- C11H17NO3S in P-1: r²SCAN+rVV10 2p orbital population per N atom (occupied states) 4.0, N 2p-band center vs. VBM (occupied states) -4.24 eV, 3p orbital population per S atom (occupied states) 1.5, S 3p-band center vs. VBM (occupied states) -6.83 eV
- Hf6Al7 in R-3m: r²SCAN unscreened Drude plasma energy 2.30 eV, lowest bare plasma energy over all polarisations 2.19 eV, position of the lowest plasmon resonance 17.17 eV, plasmonic figure of merit −ε′/ε″ at 633 nm 0.09, αs (opaque sample) 40 %, light transmittance τv of a 10 nm layer 18 %
- Ba3Li4As4 in Immm: r²SCAN electron effective mass for density of states calculations 1.4 m₀, CB effective density of states at room temperature 4.2e+19 cm^-3, energy difference between the first and second conduction bands 1.00 eV, mh 0.43 m₀, hole DOS mass mdh 0.67 m₀, effective valence band density of states (300 K) 1.4e+19 cm^-3
- CaSi(PO4)2 in P-3: r²SCAN energy separation between the two highest valence bands 0.00 eV
- NO2F in P21/c: HSE calculated electronic band gap 6.47 eV
- pure-silica chabazite (SiO2): r²SCAN shifted to the HSE06 gap RI (long-wavelength limit) 1.33, high-frequency dielectric constant 1.76, RI at 589 nm 1.33, long-wavelength birefringence 0.000, birefringence at a wavelength of 589 nm 0.000, Abbe number 85 [observed: SiO2 (quartz, P3121): refractive index 1.544 (optical frequencies), size of the birefringence 0.00906 (single crystal, at 632.8 nm); SiO2 (α-quartz, P3121): electronic permittivity 2.4]
- IrCo2 in Cmcm: r²SCAN maximum ρλ over the transport axes 14.2 ×10⁻¹⁶ Ω m², charge-current spin polarization Pj 13 %
- CoZnCuF6 in C2/c: r²SCAN+U VB1–VB2 splitting in the spin channel of the VBM 0.00 eV
- GaCo2Zr2 in Immm: r²SCAN ⟨V_Bader⟩(Zr) 14.8 Å³, ⟨V_Bader⟩(Co) 16.6 Å³, ⟨V_Bader⟩(Ga) 17.2 Å³
- CuCo8Zr3 in R3m: r²SCAN principal EFG component Vzz at the Cu site 0.38 ×10²¹ V/m², ηQ(Cu) 0.00, absolute value of the nuclear quadrupole coupling constant of copper 2.03 MHz, highest NQR transition frequency for Cu 1.01 MHz
- V6AlSn in Pm-3: r²SCAN 3d orbital population per V atom (occupied states) 4.0, centre of gravity of the occupied V 3d states with respect to the Fermi energy -1.45 eV, 3p orbital population per Al atom (occupied states) 2.7, centre of gravity of the occupied Al 3p states with respect to the Fermi energy -2.53 eV, 5s orbital population per Sn atom (occupied states) 1.3, centre of gravity of the occupied Sn 5s states with respect to the Fermi energy -8.66 eV
- IrLa4Te2S in P2/m: r²SCAN+rVV10 color coordinate L* 60, CIE a* -2, color parameter b* -10, metric chroma C*ab 10
- PuPa3O8 in Pm-3m: r²SCAN+U ⟨V_Bader⟩(Pa) 15.9 Å³, ⟨V_Bader⟩(Pu) 16.8 Å³, ⟨V_Bader⟩(O) 12.3 Å³
- TcBaLi3N3 in R-3: r²SCAN energy above the convex hull 0.0 meV per atom, cohesive energy Ec 4.13 eV per atom, ρ_calc 4.84 g cm⁻³
- Zr6RhP2 in P-62m: r²SCAN interband imaginary permittivity ε″ at 3 eV 13, interband imaginary permittivity ε″ at 5 eV 11
- CdRh2Gd2 in Immm: r²SCAN saturation magnetization 1.60 T, spin polarisation at the Fermi level 8 %
- GaZnEr in P63/mmc: r²SCAN enthalpy of formation -0.64 eV per atom
- C4H6HgN8S2 in P21/c: r²SCAN+rVV10 1s orbital population per H atom (occupied states) 0.6, H 1s-band center vs. VBM (occupied states) -5.82 eV, 3p orbital population per S atom (occupied states) 4.4, S 3p-band center vs. VBM (occupied states) -2.54 eV
- Co10FeMn4Ge5 in R-3m: r²SCAN shortest Co–Ge bond length 2.43 Å, shortest Fe–Co bond length 2.43 Å, shortest Mn–Co bond length 2.46 Å
- Cu2La4O in I4/mmm: r²SCAN shortest La–O bond length 2.50 Å, shortest La–Cu bond length 2.75 Å
- Fe3MnS4 in P-43m: r²SCAN K0 37 GPa
- Zn8Cu4Mg in I4/mmm: r²SCAN average interband contribution to Im(ε) in the 800–2500 nm range 81
- EuGe2-type SrGe2: r²SCAN ⟨V_Bader⟩(Sr) 20.1 Å³, ⟨V_Bader⟩(Ge) 28.0 Å³
- HgYCsSe3 in Cmcm: r²SCAN+rVV10 principal EFG component Vzz at the Cs site 5.68 ×10²¹ V/m², ηQ(Cs) 0.05, absolute value of the nuclear quadrupole coupling constant of cesium 0.471 MHz, highest NQR transition frequency for Cs 0.101 MHz, principal EFG component Vzz at the Y site 3.83 ×10²¹ V/m², ηQ(Y) 0.13